- MgZr3N (magnesium zirconium nitride) [Pmmm], P = 4 GPa: hybrid DFT (HSE06) calculated band gap 0.00 eV